beta-Ga2O3 (C2/m) / SevenNet-0 (machine-learned potential) / ΔEf: -1.9 eV per atom; vs lab value: formation enthalpy = -1080 kJ/mol (298 K)
GaAl5Pd3Ru3 (Cmm2) / DFT (r2SCAN) / ΔEf: -0.8 eV per atom